Computed values

crystal	symmetry	system	method	result
MnN$_{2}$Se$_{2}$	P-3m1	under biaxial strain of -3% in the (0001) plane	r²SCAN+rVV10	density of states within about 0.2 eV of the Fermi level 0.190 states/eV per atom; spin polarisation near the Fermi level 72.89 %; largest spin moment on one atom 3.258 μB; energy relative to the unstrained cell 9.610 meV/atom; mean in-plane stress, positive in tension -2.312 GPa
Ti$_{2}$Cu$_{6}$B	Fm-3m	-	GGA-PBEsol	density of states within about 0.2 eV of the Fermi level 1.136 states/eV per atom
CoAsS$_{3}$	C2/m	lattice fixed to that of CoPS$_{3}$	rev-vdW-DF2	density of states within about 0.2 eV of the Fermi level 0.083 states/eV per atom
CaMg$_{6}$La	P-6m2	-	BEEF-vdW	density of states within about 0.2 eV of the Fermi level 0.884 states/eV per atom; elastic constant C11 30.28 GPa; elastic constant C12 45.24 GPa; elastic constant C13 17.91 GPa; elastic constant C33 67.82 GPa; elastic constant C44 12.40 GPa
WTa$_{2}$S$_{4}$Se$_{2}$	P-6m2	-	rSCAN	density of states within about 0.2 eV of the Fermi level 0.570 states/eV per atom
A15 Ti$_{3}$Ir	-	ε_[001] = -1%, uniaxial	r2SCAN meta-GGA	density of states within about 0.2 eV of the Fermi level 1.240 states/eV per atom; energy relative to the unstrained cell 0.015 meV/atom; uniaxial stress, positive in tension -0.168 GPa
Ta2MoS4Se2	P-6m2	+3% biaxial strain in the (0001) plane	r²SCAN+rVV10	density of states within about 0.2 eV of the Fermi level 0.596 states/eV per atom; energy relative to the unstrained cell 26.83 meV/atom; mean in-plane stress, positive in tension 6.792 GPa
TaPd	P4/nmm	ε_[100] = +2%, uniaxial	WC	density of states within about 0.2 eV of the Fermi level 0.581 states/eV per atom; mean Fermi velocity 4.296 10⁵ m/s
FeH$_{3}$	Pm-3m	-	WC	density of states within about 0.2 eV of the Fermi level 0.459 states/eV per atom; mean Fermi velocity 3.557 10⁵ m/s; spin polarisation near the Fermi level -62.34 %; shear modulus (Hill average) 140.5 GPa; Young's modulus (Hill average) 349.3 GPa; elastic constant C11 464.6 GPa
SrCo$_{3}$O$_{4}$	Cmmm	-	PBEsol+U	density of states within about 0.2 eV of the Fermi level 0.463 states/eV per atom; spin polarisation near the Fermi level -76.45 %; largest spin moment on one atom 2.736 μB
Sc$_{4}$AgGa$_{2}$In	R-3m	P = 8 GPa	v2-sregTM	density of states within about 0.2 eV of the Fermi level 0.793 states/eV per atom
NiAgCu$_{2}$	P2/m	-	HSE06 hybrid DFT	density of states within about 0.2 eV of the Fermi level 0.284 states/eV per atom; mean Fermi velocity 9.107 10⁵ m/s